Simulation summary

Nb3VB4 in Pc was studied in HSE06, where its theoretical band gap equals 0.00 eV.